| Crystal | Case | Functional | Result |
|---|---|---|---|
| gaseous Ir(acac)(chd) | name: (acetylacetonato)(1,3-cyclohexadiene)iridium | ωB97X-D3(BJ) | Ir–O distance (center to ligand) 2.051 angstrom; minimum center–ligand bond length r(Ir–C) 2.069 angstrom; longest centre–ligand distance r_max(Ir–C) 2.101 angstrom; θ(O–Ir–O) 88 degrees; O-Ir-chd angle 136 degrees |
| the reactant complex of the gas-phase protolysis Ir(acac)(CO)2 + CH3OH → Ir(CH3O)(CO)2 + Hacac | singlet; Hacac: acetylacetone (enol), acac: acetylacetonate | ωB97X-D3(BJ) | interatomic distance R(Ir-O) for the bond cleaved during the reaction 2.02 angstrom; iridium-oxygen bond order from Mayer analysis for the bond that the reaction breaks 0.46; interatomic distance R(H-O) for the bond cleaved during the reaction 1.03 angstrom; hydrogen-oxygen bond order from Mayer analysis for the bond that the reaction breaks 0.80; Ir-O internuclear distance for the bond formed in going from reactants to products 2.09 angstrom; Ir-O Mayer bond order (bond formed by the reaction) 0.38 |
| gaseous Ir(acac)3 | name: tris(acetylacetonato)iridium | ωB97X-D3(BJ) | Ir–O distance (center to ligand) 2.014 angstrom; smallest O–Ir–O bond angle 88 degrees; largest angle subtended at Ir by two O atoms 176 degrees |
| gaseous Ir(dmap)3 | dmap: 1-dimethylamino-2-propoxo | PBE0-D3(BJ) | Ir-O bond distance, center to ligand 1.994 angstrom; Ir-N bond distance, center to ligand 2.215 angstrom; intrinsic atomic orbital (IAO) charge of the central Ir atom 1.03 e; Bader partial charge on the Ir centre 1.30 e |
| transition state of the gas-phase ligand exchange Ir(acac)(CO)2 + SiH(CH3)3 → IrH(CO)2 + Si(CH3)3(OC(CH3)(CHC(CH3)(O))) | singlet path, step 2 of 2; acac: acetylacetonate | ωB97X-D3(BJ) | interatomic distance R(Ir-O) for the bond cleaved during the reaction 2.25 angstrom; iridium-oxygen bond order from Mayer analysis for the bond that the reaction breaks 0.32; interatomic distance R(Si-H) for the bond cleaved during the reaction 3.08 angstrom; silicon-hydrogen bond order from Mayer analysis for the bond that the reaction breaks 0.00; Ir-H internuclear distance for the bond formed in going from reactants to products 1.64 angstrom; Ir-H Mayer bond order (bond formed by the reaction) 0.86 |
| gaseous IrOF2⁻ | triplet, anion of: difluorooxoiridium | ωB97X-D3(BJ) | Ir–O distance 1.717 angstrom; Ir–F distance (center to ligand) 1.943 angstrom; θ(F–Ir–F) 86 degrees; F–Ir–O valence angle 137 degrees |
| gas-phase protolysis Ir(acac)(CO)2 + CH3OH → Ir(CH3O)(CO)2 + Hacac | Hacac: acetylacetone (enol), acac: acetylacetonate | ωB97X-D3(BJ) | length of the newly formed Ir–O bond in the first product 1.88 angstrom; MBO of the newly formed Ir–O bond in product 1 0.92; Hirshfeld atomic charge of iridium in product 1 0.15 e; new H–O bond length in the second product 1.01 angstrom; MBO of the newly formed H–O bond in product 2 0.86 |
| transition state of the gas-phase ligand exchange Ir(acac)(CO)2 + SiCl4 → IrCl(CO)2 + SiCl3OC(CH3)(CHC(CH3)(O)) | singlet path, step 1 of 2; acac: acetylacetonate | ωB97X-D3(BJ) | interatomic distance R(Ir-O) for the bond cleaved during the reaction 2.09 angstrom; iridium-oxygen bond order from Mayer analysis for the bond that the reaction breaks 0.45; interatomic distance R(Si-Cl) for the bond cleaved during the reaction 2.15 angstrom; silicon-chlorine bond order from Mayer analysis for the bond that the reaction breaks 0.91; Ir-Cl internuclear distance for the bond formed in going from reactants to products 2.56 angstrom; Ir-Cl Mayer bond order (bond formed by the reaction) 0.33 |